[LDA] K2ZrGe2O7 (C2/c): calculated minimum direct band gap = 4.21 eV
[r²SCAN] Ag2MnGeS4 (110) (I-4, tetragonal): surface energy per unit area = 0.63 J/m²
[HSE06] Y3InN2 (P63/mmc, hexagonal): phonon mean free path at which the normalized cumulative κL reaches 0.5 (BTE with HSE06, T = 300 K) = 17.0 nm, four-phonon scattering fraction for heat-carrying phonons at 300 K (BTE, HSE06) = 6.6 %
[r²SCAN] B2 ScRh (211): surface energy per unit area = 1.97 J/m²
[r²SCAN] HfZr4C4 (310) (I4/m, tetragonal): electron work function = 3.39 eV
[r²SCAN] V8O (P42/mnm, tetragonal): modulus of elasticity in shear = 72 GPa, modulus of elasticity in tension = 193 GPa
[r²SCAN] RbCuHfTe3 (10-1) (P21/m, monoclinic): surface energy per unit area = 0.25 J/m²
[r2SCAN, for the best-conducting or the mean polarisation] Nb2Mo2C3 (C2/m, monoclinic) (remark: above a zero of ε1 at 0.69 eV that is too damped to count): lowest plasmon energy (best-conducting or mean polarization) = 23.96 eV
[phonons alone in r2SCAN, at 300 K] B1 hafnium monocarbide: electron λ_mfp (300 K, r2SCAN) = 24.8 nm
[r²SCAN] MnCr2O4 (Fd-3m): theoretical density = 4.97 g/cm³, energy relative to the most stable decomposition products = -37 meV/atom, cohesive energy per atom = 5.43 eV/atom [lab value: density = 4.97 g/cm³ (cubic, 293 K)]
[r²SCAN] silinaite (NaLiSi2O5·2H2O): theoretical density = 2.26 g/cm³, energy relative to the most stable decomposition products = -3 meV/atom, cohesive energy per atom = 4.84 eV/atom [lab value: density = 2.24 g/cm³ (silinaite)]
[r2SCAN+D4] Si2Se (Cmcm, orthorhombic): magnetization M = 0.00 μB per atom
[r2SCAN+rVV10] Ge2Te3 (P-31m, trigonal): magnetization M = 0.00 μB per atom
[r2SCAN, from the Fermi surface] Sc2Mo (P4/nmm, tetragonal): mean plasma frequency = 2.75 eV
[r2SCANh] Ba4Nb2O9 (P63/m, hexagonal): ΔHf = -3.16 eV/atom
[r²SCAN] La2SnO5 (Pnma, orthorhombic): Debye sound velocity = 3.29 km/s, highest acoustic velocity v_max over all propagation directions = 6.09 km/s, minimum acoustic velocity v_min over all propagation directions = 2.60 km/s, Zac (polycrystalline) = 34.2 MRayl, minimum lattice thermal conductivity at 300 K (Cahill model) = 0.88 W/m·K
[r²SCAN] Y4NiS3 (Pm-3m): modulus of elasticity in shear = 44 GPa, modulus of elasticity in tension = 114 GPa
[ensemble Monte Carlo (on r2SCAN's valleys corrected by HSE06)] stannite-type Cu2ZnSiTe4: v_drift (electrons, F = 20 kV/cm) = 0.837 10⁷ cm/s
[r2SCAN+rVV10] CsCeCuS3 (Cmcm): largest eigenvalue of κ_lat (r2SCAN, phonon BTE, T = 300 K) = 3.26 W/m·K
[at 0 K, r2SCAN] Li2BaPbO4 (I-42m, tetragonal): max. clamped EO coefficient rij = 2.83 pm/V, maximum clamped EO figure of merit n³r/εr (εr in the field direction) = 1.93 pm/V, clamped n³r along the optimal direction = 22.9 pm/V
[r2SCAN+rVV10] Li2ZnSiTe4 (I-4): theoretical density = 4.45 g/cm³, energy relative to the most stable decomposition products = 3 meV/atom, cohesive energy per atom = 3.08 eV/atom
[Boltzmann equation in r2SCAN+rVV10] defect chalcopyrite mercury gallium telluride (I-4, tetragonal): wave-like tunneling fraction of the lattice thermal conductivity at 300 K from the Boltzmann transport equation with r2SCAN = 2.21 %, lattice thermal conductivity anisotropy ratio κ_max/κ_min at 300 K (BTE, r2SCAN) = 1.03, smallest principal value of the lattice thermal conductivity tensor at 300 K from the Boltzmann transport equation with r²SCAN = 1.88 W/m·K, mean relative phonon linewidth at 300 K (BTE, r2SCAN) = 1.39 %, directionally averaged lattice thermal conductivity κL at 300 K from the r2SCAN phonon BTE = 1.92 W/m·K
[r²SCAN] Cs3AuSn4 (Pmmn, orthorhombic): magnetization M = 0.00 μB per atom
[Boltzmann equation in the hybrid HSE06] AgHg2InS4 (I-42m, tetragonal), temperature: 300: HSE06 lattice thermal conductivity κ_lat at 300 K, averaged over x, y and z = 1.1 W/m·K, smallest principal value of the HSE06 BTE lattice thermal conductivity tensor at 300 K = 1.04 W/m·K, κph anisotropy ratio (max/min, 300 K, HSE06-BTE) = 1.03, avg. phonon linewidth/frequency (300 K, BTE, HSE06) = 3.95 %, coherence fraction κC/κL at 300 K (HSE06, BTE) = 10.10 %
[r2SCANh, of the electrons alone, at long wavelengths] calcium metaborate-I: refractive index anisotropy (Δn) = 0.123, refractive index = 1.631
[r²SCAN] MoRu8 (I4/mmm, tetragonal): incompressibility = 325 GPa
[r²SCAN] CaAuGa (Pnma): modulus of elasticity in shear = 29 GPa, modulus of elasticity in tension = 77 GPa
[HSE06] SbCl5 (P63/mmc): calculated bandgap energy = 2.64 eV
[r2SCAN+U] CuMnTeO6 (Pc): calculated bandgap energy = 0.41 eV
[HSE06] SrTi2Nb2O6 (P4/mmm, tetragonal): ΔHf = -2.72 eV/atom
[r²SCAN] Ca2LaCuF8 (I4/mmm, tetragonal): theoretical density = 4.31 g/cm³, energy relative to the most stable decomposition products = 138 meV/atom, cohesive energy per atom = 5.29 eV/atom
[r²SCAN] Th2Sb3Se (P4mm): theoretical density = 8.80 g/cm³, energy relative to the most stable decomposition products = -8 meV/atom, cohesive energy per atom = 4.87 eV/atom, N(EF) = 0.21 per eV per atom